Q: What does r2SCAN meta-GGA give for Li at an interstitial site in wurtzite GaN in P63mc (charge state +1) (remark: such values missed their lab check, which had only other elements)?
A: The initial-state chemical shift of the Ga 2p binding energy with respect to the defect-free host, averaged over 3 atoms located 2.3 Å from the center of the defect is 0.69 eV and the initial-state chemical shift of the Ga 2p binding energy with respect to the defect-free host, averaged over 3 atoms located 2.4 Å from the center of the defect is 0.61 eV.

Q: What does r2SCAN meta-GGA give for Mo at an interstitial site in zinc-blende GaAs in F-43m (charge state 0) (remark: such values missed their lab check, which had only other elements; one k-point can split like atoms by about 0.3 eV)?
A: The initial-state chemical shift of the Ga 2p binding energy with respect to the defect-free host, averaged over 4 atoms located 2.6 Å from the center of the defect is -0.26 eV and the initial-state chemical shift of the Ga 2p binding energy with respect to the defect-free host, averaged over 5 atoms located 4.7 Å from the center of the defect is -0.01 eV.

Task: estimate the r2SCAN meta-GGA result for a vacancy–Ga defect pair (V_{Zn}–Ga_{Zn}) in InGaZnO4 in P2/m (Ga/Zn row ordering, q = -1) (remark: such values missed their lab check, which had only other elements).
Answer: initial-state Ga 2p core-level binding energy shift relative to the pristine crystal for an atom 1.6 Å from the defect center -0.27 eV, initial-state Ga 2p core-level binding energy shift relative to the pristine crystal, averaged over 2 atoms at 2.8 Å from the defect center (lower value of 2 inequivalent site types at that distance) -0.52 eV, mean Ga 2p BE shift vs. defect-free bulk in the initial-state approximation (2 atoms 2.8 Å from the defect centre, higher-valued of 2 groups at this distance) -0.20 eV, initial-state chemical shift of the Zn 2p binding energy with respect to the defect-free host, averaged over 2 atoms located 3.6 Å from the center of the defect -0.42 eV and initial-state Ga 2p core-level binding energy shift relative to the pristine crystal for an atom 4.3 Å from the defect center -0.52 eV

Task: estimate the r2SCAN meta-GGA result for H at an interstitial site in zinc-blende GaP in F-43m (charge state -1) (remark: such values missed their lab check, which had only other elements).
Answer: initial-state Ga 2p core-level binding energy shift relative to the pristine crystal for an atom 1.7 Å from the defect center -0.80 eV, initial-state chemical shift of the Ga 2p binding energy with respect to the defect-free host, averaged over 3 atoms located 2.4 Å from the center of the defect -0.38 eV, initial-state P 2p core-level binding energy shift relative to the pristine crystal, averaged over 3 atoms at 2.8 Å from the defect center (lower value of 2 inequivalent site types at that distance) -0.48 eV, mean P 2p BE shift vs. defect-free bulk in the initial-state approximation (3 atoms 2.8 Å from the defect centre, higher-valued of 2 groups at this distance) -0.30 eV, initial-state P 2p core-level binding energy shift relative to the pristine crystal for an atom 4.4 Å from the defect center -0.64 eV and initial-state chemical shift of the Ga 2p binding energy with respect to the defect-free host, averaged over 4 atoms located 4.5 Å from the center of the defect -0.30 eV